Simulation summary

tetragonal PdBi2 by r2SCAN meta-GGA -> computed bandgap 0.0 eV; vs measured: band gap 0 eV (β, a metal, no gap)